| Crystal | System | Theory | Remark | dTS(Co-Cl), breaking bond [Å] | net Bader charge of the adsorbate at the transition state [e] | Zero-point vibrational energy correction to the forward reaction barrier [eV] |
|---|---|---|---|---|---|---|
| CoCl–Cl bond-breaking step CoCl2* → CoCl* + Cl* on Si-terminated CoSi2(111) with 5.4 CH3 nm⁻² preadsorbed | A = 1.12 nm² | rev-vdW-DF2 | the saddle has no imaginary mode on a rigid slab; the surface itself rearranges | 3.53 | -1.50 | -0.01 |